Computed values

Calculations on the reaction cyclo[C(CH2CH3)(SiI3)CHCHCHCH]* → (EtCp)* + SiI3* on Ru/Si-terminated CsCl-type RuSi(110) with harmonic transition-state theory on RPBE//rev-vdW-DF2 (remark: a lower path, on which other bonds change too, may exist; only an estimate, as no saddle converged) yield a log10 k_b (s⁻¹ per site, unit coverages) at 300 °C of -6.4 and a log₁₀ of the surface reaction probability per collision from the gas phase at 300 °C of -18.8.
With optB88-vdW//rev-vdW-DF2, we obtain for the reaction RuI2* → RuI* + I* on Ru(0001) (remark: this method puts whole depositions too far uphill; a pose with a barely broken bond is lower) a ΔE_r (each adsorbed species calculated separately) of -0.06 eV.
With a collision-limit estimate on ωB97M-V//PBE0-D3(BJ), we obtain for the gas-phase reaction AlMeCl2(NH2Me) → AlMeCl2 + MeNH2 (remark: not checked against measurements) an upper-bound log10 k(p→∞) at 200 °C, with k in s⁻¹ of 1.8, an upper-bound log10 k(p→∞) at 300 °C, with k in s⁻¹ of 4.6 and an upper-bound log10 k(p→∞) at 400 °C, with k in s⁻¹ of 6.6.
Calculations on the gas-phase release of a singly charged hydrogen cation from GaHBr2⁺ to form GaBr2 with ωB97M-V//ωB97X-D3(BJ) (remark: not checked against measurements) yield a dissociation energy at 0 K of 6.49 eV.
Calculations on gaseous Cu(dmae)2 (dmae: 2-dimethylaminoethoxo) with ωB97M-V//PBE0-D3(BJ) yield a spin multiplicity of the lowest-energy spin state of 2.
With r2SCAN, we obtain for an ordered alloy formed by replacing 1 out of every 8 Al atoms with Cd in AlN (P6_3mc) (wurtzite structure, neutral Al7CdN8 cell of symmetry P3m1, in shear on (10-10) along [-12-10], other stresses relaxed) a strain energy at 21% shear strain of 126.8 meV/atom, a strain energy at 24.5% shear strain of 165.6 meV/atom, a strain energy at 26.2% shear strain of 185.0 meV/atom and a strain energy at 28% shear strain of 203.8 meV/atom.
Calculations on interstitial Zn in amorphous LaAlO3 (charge +1, Fermi level at mid-gap, mean over cells' lowest sites) with DD-PBE0 on r2SCAN geometries (remark: not checked against measurements; a learned potential made the glass) yield a dissolution energy with respect to a free Zn atom of -0.21 eV.
With RPBE//rev-vdW-DF2, we obtain for the reaction MoH2Cp2* → MoHCp2* + H* on Mo(110) precovered with 1.7 (Cp) per nm² (1.75 nm² cell) an activation energy from the adsorbed reactant of 0.27 eV and a transition-state energy relative to the gas-phase reactant of -1.04 eV.
Calculations on Al–Sb bond cleavage in Al(OH)2(H2O)-SbH2 (a cluster model of AlSb) by OH⁻ in aqueous solution (3 further explicit waters, etchant at 1 mol/L, hydrolysis) with ωB97M-V/C-PCM//B3LYP-D4 (remark: this method missed its lab check; the metal has fewer neighbors than in many solids, so may react far more easily than its film; the metal may hold too few waters; ωB97M-V's barriers on metals are below measured ones) yield a Gibbs free energy of activation ΔG‡ at 25 °C for the greatest climb from the reactants or any previously reached minimum of 11.8 kJ/mol and a log10(k_Eyring/s⁻¹) per bond at 25 °C with 1 mol/L etchant of 10.7.
With HSE06 (relaxed in HSE06), we obtain for O-site vacancy in amorphous quaternary In–Ga–Zn–O, In:Ga:Zn = 3:2:1 (174-atom sample no. 7, Fermi level at the conduction band minimum, against ½O2) (remark: a learned potential made the glass; not checked against measurements) an E_form,min + E_mig (long-range), charge +2 of 3.32 eV.
With LC-ωPBE-D3(BJ)/SMD//B3LYP-D4, we obtain for Si–H oxidation in SiH2(GeH3)–H (SiGe model cluster) by HO2⁻(aq) (3 further explicit waters, etchant at 1 mol/L, multistep oxidation) (remark: this method missed its lab check) a relative Gibbs energy of the pre-reactive complex (25 °C, separated reactants as zero) of 16.4 kJ/mol, a ΔG_TS1 relative to the sum of the isolated reactants (Si–O bond making, T = 25 °C) of 36.6 kJ/mol, a free energy of the adduct intermediate relative to the isolated reactants at 25 °C of 23.4 kJ/mol, a G_rel of TS2 (H–O formation + Si–H scission + O–O scission + H transfer, 25 °C, zero at isolated reactants) of 106.3 kJ/mol and a ΔG(separated reactants → product complex) at 25 °C of -417.4 kJ/mol.
Calculations on methoxo(methyl)bis(methylcyclopentadienyl)hafnium adsorbed on a full inhibitor layer of aniline (bound by aniline → C6H6N* + ½ H2; 5.4 per nm²), less one molecule per cell, on clean Cu(111) (1.48 nm² cell) with r2SCAN+rVV10 (remark: not checked against measurements) yield a molecular E_ads, negative for exothermic adsorption of -0.62 eV.
Calculations on a bilayer of WSSe (Se-W-S from the bottom) on MoSe2 sliding from AbA BcB to AbA CaC stacking (sites lettered from the bottom, anions in capitals, strained to a common lattice) with rev-vdW-DF2 (remark: not checked against measurements) yield an a of 3.261 angstrom, a change in the electrostatic potential rise from the vacuum below to the vacuum above of 93.3 mV and a switchable 2D polarization (half the absolute change in out-of-plane dipole moment per unit area) of 0.413 pC/m.
With transition-state theory on rev-vdW-DF2//r2SCAN+rVV10, we obtain for MoCl5 adsorbed on a full inhibitor layer of methanethiol (bound by MeSH → CH3S* + ½ H2; 8.1 per nm²), less one molecule per cell, on clean W(110) (1.48 nm² cell, gas at 10 Pa) (remark: not checked against measurements; each molecule is taken to wait as the bound ion; the adsorbed precursor is ionized, so this holds only at about one per cell; the reference layer relaxed to a lower form; with estimated vibrations) a log₁₀ of the equilibrium fractional surface coverage of the undissociated molecule at 400 °C, reactions excluded of 0.0.
With ωB97M-V//ωB97X-D3(BJ), we obtain for gaseous Co(C2H5)I(CO)3 a 2S + 1 of the lowest-energy spin state of 2.
With rev-vdW-DF2, we obtain for NH2NH on the (111) surface of rhodium precovered with 9.9 fluorine atoms per nm² (1.01 nm² cell) a smallest bond length between N of the adsorbate and Rh of the surface of 2.05 angstrom, a N–H bond length in the adsorbate of 1.04 angstrom and a d(N–N) in the adsorbate of 1.42 angstrom.